Computed values

Q: What does PBEsol ΔSCF on r2SCAN+rVV10 geometries give for a surface Ni atom (bonded to 4 Si, and to Cl of the adsorbate; 0.2 Å above the adsorbate-free surface's top heavy atom) beside intact adsorbed SiMe2Cl2 on clean NiSi(010) surface (indexed in Pnma with b as the shortest axis) (adsorption density 0.89 nm⁻²) (remark: its lab check passed, but had no case like this; the thin slab distorts; the surface is metastable, as it has a lower form; at best metastable, as a reacted form is lower)?
A: The nickel 2p3/2 core-electron binding energy shift (ΔCEBE) from the same level in the substrate is -0.83 eV.